DFT results

the reaction Ru(cymene)(tmm)* → Ru(tmm)* + cymene* on Ru(0001) precovered with 5.0 H per nm² (1.59 nm² cell, cymene: p-cymene, tmm: trimethylenemethane) was studied in RPBE//rev-vdW-DF2 (remark: the search may have missed a lower arrangement of the layer; the saddle is mainly another motion than the bond's breaking; the clean surface's value is doubtful), where its ΔETS relative to the clean surface (gas-phase reference for both) equals 0.25 eV.